Simulation summary

RbHg(CO3)F [P-6] was studied in r2SCAN, where its magnetic moment per atom equals 0.00 μ_B/atom.
Within r2SCAN, WReC [P3m1] is found to have a magnetic moment per atom of 0.00 μ_B/atom.
CaTa₃ON₅ [Cmcm] was studied in r2SCAN, where its magnetic moment per atom equals 0.00 μ_B/atom.
BaZnAsH [P3m1] was studied in r2SCAN, where its magnetic moment per atom equals 0.00 μ_B/atom.
Li₂MgRu [Fm3̄m] was studied in r2SCAN, where its magnetic moment per atom equals 0.00 μ_B/atom.
diindium trisulfide [Cm] was studied in HSE06, where its magnetic moment per atom equals 0.00 μ_B/atom.
dibarium nitride [R3̄m] was studied in r²SCAN+rVV10, where its magnetic moment per atom equals 0.00 μ_B/atom.
Within rev-vdW-DF2, AlNBr₄ [C2/m] is found to have a magnetic moment per atom of 0.00 μ_B/atom.
Within r2SCAN, Ca₄GeSeS₄ [Pmn2₁] is found to have a magnetic moment per atom of 0.00 μ_B/atom.
Li₈As₂Te [Immm] was studied in r2SCAN, where its magnetic moment per atom equals 0.00 μ_B/atom.
Within r²SCAN+rVV10, RbTl₂BSe₃ [P2₁/m] is found to have a magnetic moment per atom of 0.00 μ_B/atom.
InGa2BO6 [Pnma] was studied in r2SCAN, where its magnetic moment per atom equals 0.00 μ_B/atom.